{"compound": "AgAl₃As₂Te₂(001) slab", "space_group": "#115", "method": "r²SCAN", "remark": "may be polar", "surface energy per unit area [J/m2]": 0.85}